DFT results

1. monoclinic CuInSSe (space group Cc): HSE06 Cu–neighbour distance averaged over the 4 closest atoms 2.401 angstrom